Within r2SCAN+rVV10 shifted to the HSE06 gap, Cs3CeY3Se8 (R-3m) is found to have a computed absorption onset relative to the band gap of 0.35 eV, an energy at which direct absorption first reaches 10 per micrometre of 2.58 eV, an optical absorption coefficient for vertical transitions at a wavelength of 589 nm of 0.12 per μm and a photovoltaic efficiency limit of a 0.5 μm film from direct optical transitions of 14.7 %.
Within r2SCAN+rVV10 shifted to the HSE06 gap, CsCeGeSe4 (P2_1) is found to have a computed absorption onset relative to the band gap of 0.16 eV, an energy at which direct absorption first reaches 10 per micrometre of 4.15 eV, an optical absorption coefficient for vertical transitions at a wavelength of 589 nm of 0.00 per μm and a photovoltaic efficiency limit of a 0.5 μm film from direct optical transitions of 5.4 %.
Within r2SCAN+rVV10 shifted to the HSE06 gap, BaAu2SiS4 (I222) is found to have a computed absorption onset relative to the band gap of 1.11 eV, an energy at which direct absorption first reaches 10 per micrometre of 3.33 eV, an optical absorption coefficient for vertical transitions at a wavelength of 589 nm of 0.00 per μm and a photovoltaic efficiency limit of a 0.5 μm film from direct optical transitions of 8.3 %.
Within r2SCAN shifted to the HSE06 gap, Ba3(PSe4)(PO4) (P-1) is found to have a computed absorption onset relative to the band gap of 0.31 eV, an energy at which direct absorption first reaches 10 per micrometre of 3.45 eV, an optical absorption coefficient for vertical transitions at a wavelength of 589 nm of 0.00 per μm and a photovoltaic efficiency limit of a 0.5 μm film from direct optical transitions of 8.6 %.
Within r2SCAN shifted to the HSE06 gap, Ca4PS2Cl (I4/mmm) is found to have a computed absorption onset relative to the band gap of 0.07 eV, an energy at which direct absorption first reaches 10 per micrometre of 3.03 eV, an optical absorption coefficient for vertical transitions at a wavelength of 589 nm of 0.00 per μm and a photovoltaic efficiency limit of a 0.5 μm film from direct optical transitions of 13.6 %.
LiCuPdO4 (Imma) was studied in r2SCAN shifted to the HSE06 gap, where its computed absorption onset relative to the band gap equals 0.23 eV, its energy at which direct absorption first reaches 10 per micrometre equals 3.30 eV, its optical absorption coefficient for vertical transitions at a wavelength of 589 nm equals 0.00 per μm and its photovoltaic efficiency limit of a 0.5 μm film from direct optical transitions equals 8.8 %.
Within r2SCAN+rVV10 shifted to the HSE06 gap, Rb2Ac2USe6 (C2/m) is found to have a computed absorption onset relative to the band gap of 0.11 eV, an energy at which direct absorption first reaches 10 per micrometre of 3.94 eV, an optical absorption coefficient for vertical transitions at a wavelength of 589 nm of 0.00 per μm and a photovoltaic efficiency limit of a 0.5 μm film from direct optical transitions of 2.3 %.
MgCoFe2Ti3(PO4)6 (P1) was studied in r2SCAN+U shifted to the HSE06 gap, where its computed absorption onset relative to the band gap equals 0.00 eV, its energy at which direct absorption first reaches 10 per micrometre equals 1.55 eV, its optical absorption coefficient for vertical transitions at a wavelength of 589 nm equals 0.83 per μm and its photovoltaic efficiency limit of a 0.5 μm film from direct optical transitions equals 12.1 %.
Within r2SCAN+rVV10 shifted to the HSE06 gap, RbAuGa2Br8 (P-3) is found to have a computed absorption onset relative to the band gap of 0.72 eV, an energy at which direct absorption first reaches 10 per micrometre of 4.12 eV, an optical absorption coefficient for vertical transitions at a wavelength of 589 nm of 0.00 per μm and a photovoltaic efficiency limit of a 0.5 μm film from direct optical transitions of 2.5 %.
Within r2SCAN shifted to the HSE06 gap, Tm3InS6 (Pnnm) (remark: 4f levels left out) is found to have a computed absorption onset relative to the band gap of 0.66 eV, an energy at which direct absorption first reaches 10 per micrometre of 3.49 eV, an optical absorption coefficient for vertical transitions at a wavelength of 589 nm of 0.17 per μm and a photovoltaic efficiency limit of a 0.5 μm film from direct optical transitions of 11.6 %.
RaCdOTe (P63mc) was studied in r2SCAN+rVV10 shifted to the HSE06 gap, where its computed absorption onset relative to the band gap equals 0.03 eV, its energy at which direct absorption first reaches 10 per micrometre equals 3.17 eV, its optical absorption coefficient for vertical transitions at a wavelength of 589 nm equals 0.00 per μm and its photovoltaic efficiency limit of a 0.5 μm film from direct optical transitions equals 13.4 %.
Within r2SCAN shifted to the HSE06 gap, ordered AgBiSe0.5S1.5 (Imm2) is found to have a computed absorption onset relative to the band gap of 0.09 eV, an energy at which direct absorption first reaches 10 per micrometre of 0.80 eV, an optical absorption coefficient for vertical transitions at a wavelength of 589 nm of 42 per μm and a photovoltaic efficiency limit of a 0.5 μm film from direct optical transitions of 17.5 %.
Within r2SCAN+U shifted to the HSE06 gap, Cu3FeO6 (Cmmm) is found to have a computed absorption onset relative to the band gap of 0.12 eV, an energy at which direct absorption first reaches 10 per micrometre of 2.18 eV, an optical absorption coefficient for vertical transitions at a wavelength of 589 nm of 3.9 per μm and a photovoltaic efficiency limit of a 0.5 μm film from direct optical transitions of 22.4 %.
Within r2SCAN+rVV10 shifted to the HSE06 gap, LiTl3S2 (C2/m) is found to have a computed absorption onset relative to the band gap of 0.52 eV, an energy at which direct absorption first reaches 10 per micrometre of 2.37 eV, an optical absorption coefficient for vertical transitions at a wavelength of 589 nm of 5.1 per μm and a photovoltaic efficiency limit of a 0.5 μm film from direct optical transitions of 15.1 %.
Within r2SCAN+U shifted to the HSE06 gap, Bi3MnO7 (Pm) is found to have a computed absorption onset relative to the band gap of 0.09 eV, an energy at which direct absorption first reaches 10 per micrometre of 1.89 eV, an optical absorption coefficient for vertical transitions at a wavelength of 589 nm of 7.4 per μm and a photovoltaic efficiency limit of a 0.5 μm film from direct optical transitions of 30.7 %.
Within r2SCAN shifted to the HSE06 gap, Ag4BrClF2 (Pmmn) is found to have a computed absorption onset relative to the band gap of 1.03 eV, an energy at which direct absorption first reaches 10 per micrometre of 3.53 eV, an optical absorption coefficient for vertical transitions at a wavelength of 589 nm of 0.00 per μm and a photovoltaic efficiency limit of a 0.5 μm film from direct optical transitions of 5.5 %.